1. amorphous multicomponent oxide with In, Ga and Zn cations in a mole ratio of 1:4:1, O atom (bonded to 1 In and 2 Ga; 2.90 Å from the defect) at an O vacancy (charge 0; the missing O was bonded to 1 In and 2 Ga; nearest metals Ga at 1.8 Å, In at 1.8 Å, Ga at 2.6 Å, Ga at 3.3 Å and Ga at 3.3 Å): HSE06 on r2SCAN geometries (remark: such values missed their lab check; a learned potential made the glass) oxygen-17 quadrupolar coupling C_Q 5.47 MHz
2. amorphous Ga2O3, O atom (bonded to 3 Ga at 1.86 to 1.90 Å), defect-free, quenched sample 5: HSE06 on r2SCAN geometries (remark: such values missed their lab check; a learned potential made the glass) oxygen-17 quadrupolar coupling C_Q 6.99 MHz
3. am-In₂O₃, O atom (bonded to 4 In; 3.26 Å from the defect) at an O vacancy (charge +2; the missing O was bonded to 3 In; nearest metals In at 2.3 Å, In at 2.3 Å, In at 2.6 Å, In at 3.0 Å and In at 3.5 Å): HSE06 on r2SCAN geometries (remark: such values missed their lab check; a learned potential made the glass; includes a lasting rearrangement of the glass) oxygen-17 quadrupolar coupling C_Q 3.16 MHz
4. indium zinc oxide (amorphous, 5 In per 1 Zn), O atom (bonded to 3 In and 1 Zn; 3.49 Å from the defect) at interstitial H (charge -1; as H on metal; nearest metals In at 1.8 Å, In at 1.9 Å, In at 3.0 Å, In at 3.5 Å and Zn at 3.6 Å): LAK on r2SCAN geometries (remark: such values missed their lab check; a learned potential made the glass; usually not the lowest form at this charge) oxygen-17 quadrupolar coupling C_Q 2.32 MHz